DFT results

The reaction Mo(CO)6 → MoC6O6(NH2)* (in which the surface's Si-N bond parts, with what it took from the surface in brackets) at a full inhibitor layer of CF3COOH (bound by CF3COOH + NH2* → C2O2F3* + NH3; 3.4 per nm²) on a-Si₃N₄ slab terminated by NH₂ (4.3 nm⁻²) and NH (4.3 nm⁻²) (1.16 nm² supercell) was studied in r2SCAN+rVV10 (remark: one patch of a glass that a learned potential made; the slab has a lower form), where its atoms-in-molecules (AIM) charge of the reacting Si atom at the transition state equals 3.18 e, its atoms-in-molecules (AIM) charge of the reacting N atom at the transition state equals -1.67 e, its atoms-in-molecules (AIM) charge of the reacting C atom at the transition state equals 0.91 e and its atoms-in-molecules (AIM) charge of the reacting O atom at the transition state equals -1.30 e. A Ga atom (bonded to 4 O; 3.91 Å from the defect) at an O vacancy holding one H (charge -1; as H on metal; the missing O was bonded to 3 In and 1 Ga; nearest metals In at 1.6 Å, In at 1.7 Å, In at 2.5 Å, In at 3.3 Å and In at 3.4 Å) in amorphous In-Ga-Zn oxide (In:Ga:Zn = 4:1:1) was studied in LAK on r2SCAN geometries (remark: such values missed their lab check; a learned potential made the glass; it may ionize in a larger cell; metals trap two of the electrons, and in HSE06 such forms are almost never as stable as charge +1), where its ⁷¹Ga quadrupolar coupling constant C_Q equals -12.2 MHz. the reaction Ru(chd)(CO)3(g) + 3 [Al(N(CH3)2)3]2(g) → RuAl6(s) + chd(g) + 9 HN(CH3)2(g) + 9 CH3NCH2(g) + 3 CO(g) (chd: 1,3-cyclohexadiene) was studied in rev-vdW-DF2 (remark: this method missed its lab check, putting depositions too far uphill), where its electronic energy change of the reaction, ΔE equals 21.41 eV, its free energy of reaction, ΔGr, at 200 °C and a partial pressure of 1 bar for each gas equals 5.75 eV, its free energy of reaction, ΔGr, at 300 °C and a partial pressure of 1 bar for each gas equals 2.76 eV and its free energy of reaction, ΔGr, at 400 °C and a partial pressure of 1 bar for each gas equals -0.21 eV. Within LAK ΔSCF on r2SCAN geometries, a Zn atom (neighbours O at 1.90, 1.94, 1.94 and 2.02 Å; nearest metal Zn at 3.07 Å; 2.49 Å from the defect) at interstitial H (charge +1; as a hydroxyl; nearest metals Zn at 2.5 Å, Zn at 2.6 Å, Zn at 2.6 Å, Zn at 2.9 Å and Zn at 3.0 Å) in amorphous In-Ga-Zn oxide (In:Ga:Zn = 1:1:2) (remark: not checked against measurements; a learned potential made the glass; includes a lasting rearrangement of the glass; without the cell's charged background, about 0.2 eV higher per unit of positive charge) is found to have a Zn 2p core-level binding energy shift relative to the Zn average in the defect-free film of 0.17 eV. The etch step *ReBr + *Br → ReBr2(g) (the Re is an adatom, and takes Br from the terrace) on Re(0001) + 1.0 Br nm⁻² (terrace) (1.05 nm² surface cell) was studied in rev-vdW-DF2//r2SCAN+rVV10 (remark: not checked against measurements; a higher saddle may lie on the way), where its barrier height equals 0.70 eV and its reverse activation barrier relative to the adsorbed products equals 0.51 eV. An In atom (neighbours O at 2.04, 2.11, 2.13, 2.15 and 2.18 Å; nearest metal Zn at 2.91 Å; 3.06 Å from the defect) at interstitial H (charge 0; as H on metal; nearest metals Zn at 1.7 Å, Zn at 1.7 Å, Ga at 2.8 Å, In at 3.1 Å and In at 3.2 Å) in a-InGaZnO₄ cooled at a rate of 3 × 10¹² K/s was studied in r2SCAN (remark: a learned potential made the glass; the structure isn't a minimum in HSE06; this method's Ga and In couplings were 30 to 70% too small in two measured radicals; the isotropic part lacks core polarization; this form is never the stable one in HSE06), where its A_iso(¹¹⁵In) equals -45.2 MHz, its ¹¹⁵In hyperfine coupling tensor principal component (smallest in magnitude) equals -44.2 MHz, its middle eigenvalue of the In-115 hyperfine matrix (ordered by magnitude) equals -44.7 MHz and its principal value of A(¹¹⁵In) with the largest magnitude equals -46.6 MHz. An O atom (bonded to C, and to 2 Mo of the surface; one of 2 alike) of intact adsorbed CoCp(CO)2 on bare Mo(110) surface (θ = 0.89 nm⁻²) was studied in PBEsol ΔSCF on r2SCAN+rVV10 geometries (remark: its lab check passed, but had no case like this), where its Fermi-referenced O 1s XPS binding energy calibrated to a single measured peak equals 531.45 eV. an adlayer of Cp on Si-terminated hexagonal MoSi2(10-11) (1.78 nm² cell) was studied in rev-vdW-DF2 (remark: lies above a mixture of thinner and denser layers in rev-vdW-DF2), where its work function for an areal density of 1.1 adsorbates per nm² equals 4.22 eV and its Bader net charge per adsorbed species (mean) at 1.1/nm² equals -1.58 e. a pair of neutral Fe and Nb atoms in vacuum (unrestricted formalism, lowest electronic state obtained) was studied in scalar-relativistic r2SCAN, where its 2M_S at R = 0.25 Å equals 1, its 2M_S at R = 0.3 Å equals 1, its 2M_S at R = 0.35 Å equals 1, its 2M_S at R = 0.4 Å equals 1, its 2M_S at R = 0.45 Å equals 1 and its 2M_S at R = 0.5 Å equals 1. The reaction Zn* + en(g) → Zn(en)* (en = ethylenediamine) at a top Zn atom (originally bonded to 4 F and 1 O) on fluorinated wurtzite ZnO(10-10), with 11.9 F per nm² (1.34 nm² cell) was studied in rev-vdW-DF2//r2SCAN+rVV10 (remark: not checked against measurements; the surface is metastable, as it has a lower form), where its reaction energy ΔE for taking up the ligand equals -1.83 eV. aqueous Si-Si bond oxidation by H₂O₂ with added HF in the SiH₂(SiH₃)-SiH₃ cluster used to model silicon (3 extra explicit H2O, preassociated etchant at 1 mol/L, concerted oxidation) was studied in LC-ωPBE-D3(BJ)/SMD//B3LYP-D4 (remark: this method missed its lab check; the change with temperature is unreliable), where its log10 of the reaction rate per bond in 1/s from the Eyring equation at 80 °C with the preassociated etchant complex at 1 M equals -10.9. An O vacancy holding one H (charge 0; as H on metal; the missing O was bonded to 1 Ga and 3 Zn; nearest metals Ga at 1.8 Å, Zn at 2.0 Å, Zn at 2.0 Å, Zn at 2.6 Å and In at 3.3 Å) in In-Ga-Zn oxide (amorphous, 1:3:6 metal atomic ratio) was studied in HSE06 on r2SCAN geometries (remark: not checked against measurements; a learned potential made the glass; this form is never the stable one in HSE06), where its rms width of the whole ESR spectrum from In, Ga and H hyperfine coupling equals 89.9 mT, its rms width of the whole ESR spectrum from In, Ga and H hyperfine coupling with the dominant nucleus omitted equals 5.2 mT and its spin delocalization (participation ratio, fraction of the ~150-atom cell) equals 0.038. Within ωB97M-V//PBE0-D3(BJ), the gas-phase reaction ZnMe(dmae) → ZnMe + dmae (dmae: 2-dimethylaminoethoxo) (remark: not checked against measurements; unsure, as CCSD(T) disagrees) is found to have a bond dissociation enthalpy at 298 K of 407.5 kJ/mol, a ΔGr at 298 K and 1 bar of 355 kJ/mol, a ΔGr at 500 K and 1 bar of 317 kJ/mol and a ΔGr at 700 K and 1 bar of 280 kJ/mol. gaseous Au(NH3) (name: amminegold) was studied in PBE0-D3(BJ)//ωB97X-D3(BJ) (remark: not checked against measurements), where its vertical ionization potential equals 7.06 eV, its AIE equals 6.79 eV, its EA_vert equals 0.72 eV, its adiabatic electron affinity (AEA) with the anion as a loose complex of fragments equals 1.83 eV and its VDE of the anionic complex of weakly interacting fragments equals 2.31 eV. Within LDA, tetragonal (P42/nmc) HfO2 with Al on 6.25% of the cation sites and Ta on 6.25% of the cation sites (clamped to the polar phase's (001) plane at +2% biaxial strain, in its own lowest orientation, one quasi-random Hf28Al2Ta2O64 cell) (remark: not checked against measurements; the tetragonal cell is distorted, and is tetragonal only on average) is found to have a direction-averaged optical permittivity of 5.03. Within a collision-limit estimate on r2SCAN-D4//PBE0-D3(BJ), the gas-phase reaction BeF2 → BeF + F (remark: not checked against measurements) is found to have a maximum possible log10 k∞ at 200 °C, k∞ in s⁻¹ of -57.3, a maximum possible log10 k∞ at 300 °C, k∞ in s⁻¹ of -44.4 and a maximum possible log10 k∞ at 400 °C, k∞ in s⁻¹ of -35.2. Within transition-state theory on r2SCAN+rVV10, the reaction Br* + H* → HBr(g) (recombinative desorption) at two bonded surface atoms (Ge-Br and Ge-H) on H-covered Si(110) surface, apart from the reacting sites (1.25 nm² surface cell) (remark: this method missed its lab check on barriers; the products lie above the transition state) is found to have a log10 of the rate constant in s⁻¹ at 400 °C of -1.8, a log10 of the rate constant in s⁻¹ at 600 °C of 1.7, a log10 of the rate constant in s⁻¹ at 800 °C of 3.9 and a log10 of the rate constant in s⁻¹ at 1000 °C of 5.4. Within r2SCAN, an O atom (bonded to 3 In and 1 Zn; 2.83 Å from the defect) at interstitial H (charge -1; as a hydroxyl; nearest metals Zn at 2.4 Å, In at 2.6 Å, In at 2.6 Å, In at 3.0 Å and In at 3.0 Å) in In-Ga-Zn oxide (amorphous, 4:2:3 metal atomic ratio) (remark: such values missed their lab check; a learned potential made the glass; it may ionize in a larger cell; metals trap two of the electrons, and in HSE06 such forms are almost never as stable as charge +1; includes a lasting rearrangement of the glass) is found to have a C_Q(¹⁷O) of -4.62 MHz and an electric field gradient asymmetry parameter of 0.63. Mo(CO)6 adsorbed on amorphous Ta₂O₅ with 4.7×10¹⁴ OH/cm² (supercell area 1.27 nm², p_gas = 10 Pa) was studied in transition-state theory on HSE06-D3(BJ)//r2SCAN+rVV10 (remark: not checked against measurements; one patch of a glass that a learned potential made; the slab has a lower form), where its log10 of the equilibrium fractional coverage by the intact molecule at 250 °C, ignoring reactions equals -4.6. Within r2SCAN, an O atom (bonded to 2 In, 1 Ga and 1 Zn; 3.92 Å from the defect) at interstitial H (charge -1; as a hydroxyl; nearest metals In at 2.5 Å, In at 2.6 Å, In at 2.6 Å, In at 2.7 Å and Zn at 3.4 Å) in In-Ga-Zn oxide (amorphous, 5:1:3 metal atomic ratio) (remark: not checked against measurements; a learned potential made the glass; it may ionize in a larger cell; metals trap two of the electrons, and in HSE06 such forms are almost never as stable as charge +1; includes a lasting rearrangement of the glass; without the cell's charged background, about 0.2 eV higher per unit of positive charge; with the core hole its sign may differ) is found to have an O 1s binding energy shift in the initial-state approximation, relative to the O mean in the pristine film of 0.28 eV and a defect-induced initial-state shift in the O 1s binding energy of the same atom of 0.41 eV. The reaction MoO2Cl2 → MoO2Cl* + Cl* at a full inhibitor layer of bis(dimethylamino)dimethylsilane (bound by SiMe2(NMe2)2 → SiC4H12N* + C2H6N*; 1.1 per nm²), less one molecule per cell, on bare TiN(100) slab (1.78 nm² supercell) was studied in optB88-vdW//r2SCAN+rVV10 (remark: not checked against measurements; its electronic state is in doubt), where its transition-state energy relative to the separated reactants equals -3.86 eV, its ETS − EIS, with the adsorbed state as initial state (IS) equals 0.80 eV, its ΔETS, inhibited minus uninhibited surface, each at its best site equals -0.38 eV and its ΔE, separated reactants → adsorbed products equals -4.10 eV. Within PBE0-D3(BJ)//ωB97X-D3(BJ), the gas-phase ion-pair formation e⁻ + TeMe(SiH3) → TeMe⁻ + SiH3⁺ + e⁻ (remark: not checked against measurements) is found to have a 0 K thermochemical threshold energy of 9.20 eV. Within r2SCAN, substitutional Rh on the In site in bixbyite indium oxide in #206 (at the 8a Wyckoff position with 6 O nearest neighbours, average distance 2.18 Å) is found to have a shortest Rh–O bond length, q = 0 of 2.07 Å and an off-center displacement of Rh (charge state 0) of 0.00 Å. the gas-phase dissociative electron attachment e⁻ + Ir(SiH3)(CO) → Ir(CO) + SiH3⁻ was studied in PBE0-D3(BJ)//ωB97X-D3(BJ) (remark: not checked against measurements; includes a large, rough spin-orbit shift), where its 0 K thermochemical threshold energy equals 1.50 eV. a freestanding (101)-oriented rutile TiO₂ (P42/mnm) film 6 cation layers thick (2×1 supercell, 2 NH₃ adsorbed on each surface per 50 Å² cell) was studied in r2SCAN+rVV10 (remark: not checked against measurements; sensitive to the arrangement of H; the k-mesh can miss a band edge), where its ionisation energy I (mean of top and bottom faces) equals 4.74 eV, its Eea averaged over the two sides equals 2.30 eV and its computed band gap (counting any surface states) equals 2.44 eV. polar orthorhombic (Pca21) HfO₂ with Ba on 6.25% of the cation sites and compensating vacancies on 3.12% of the O sites (stress-free, one Hf₃₀Ba₂O₆₂ SQS, monodomain, 1 = long axis, 3 = polarization direction with fluorite as the nonpolar reference) was studied in HSE06 (remark: not checked against measurements), where its piezoelectric tensor component e33 equals -1.40 C/m², its piezoelectric tensor component e31 equals -1.94 C/m², its piezoelectric tensor component e32 equals -1.86 C/m², its piezoelectric tensor component e15 equals -0.53 C/m² and its piezoelectric tensor component e24 equals 0.31 C/m². A surface Ge atom (bonded to 3 Ge, and to Cl of the adsorbate; 0.5 Å below the adsorbate-free surface's top heavy atom) beside reacted ClF3 (split into Cl (on Ge) and 3 × F (on Ge)) on clean Ge(100)-p(2×2) surface with asymmetric dimers (θ = 0.78 nm⁻²) was studied in r2SCAN ΔSCF on r2SCAN+rVV10 geometries (remark: a 3p hole stands in for the 3d one; other products may be lower), where its Ge 3d5/2 core-electron binding energy (CEBE) from the adsorbate-free substrate's vacuum level on a scale anchored to one measured line equals 34.30 eV, its XPS chemical shift of Ge 3d5/2 from the substrate component equals 0.50 eV, its initial-state contribution to the Ge 3d5/2 core-level shift relative to the substrate peak equals 0.28 eV and its relaxation contribution to the Ge 3d5/2 chemical shift with respect to the substrate peak equals 0.22 eV. the reaction cyclo[CCH2CH2CHCHCH2CH2CH]* → cyclo[CCH2CH2CHCHCHCH2CH]* + H* on Al-terminated θ-CuAl2(001) was studied in r2SCAN+rVV10//rev-vdW-DF2 (remark: the same calculation in rev-vdW-DF2 missed its lab check), where its activation barrier relative to the adsorbed reactant equals 1.35 eV. Within PBEsol (partly with r2SCAN force constants) + T-matrix and Boltzmann transport, Fe on B's site in BN in F-43m (neutral, 5 unpaired electrons, 1e20 defects/cm³) (remark: the same calculation in r2SCAN missed its lab check; leaves out scattering by the defect's spin or reorientation) is found to have a lattice thermal conductivity suppression (1 − κL/κL,0) at 300 K of 59 % and a 300 K thermal resistivity rise due to defects of 1.6 m K/kW. TaF₅* + AlCl₃* -> AlCl₃F* + TaF₄* on Al-terminated Al₃Ta (110) was studied in rev-vdW-DF2 (remark: this method missed its lab check), where its E_act vs. separately adsorbed reactants equals 0.28 eV. the gas-phase dissociative electron attachment e⁻ + (SiMe2OMe)2O → CH3Si(O)(CH3)OCH3⁻ + SiMe2(OMe) (parent molecule: 1,3-dimethoxytetramethyldisiloxane) was studied in B2GP-PLYP-D3(BJ)//ωB97X-D3(BJ) (remark: not checked against measurements), where its 0 K thermochemical threshold energy equals 2.97 eV. RuH₂(PF₃)₃(ads) → RuH₂(PF₃)₂(ads) + PF₃(ads) on Ru(0001) was studied in harmonic transition-state theory on RPBE//rev-vdW-DF2 (remark: a ligand is bound by another atom than usual; an earlier saddle may be higher), where its log10 of the reverse reaction rate per site in s⁻¹ at unit coverages and 300 °C equals 10.0.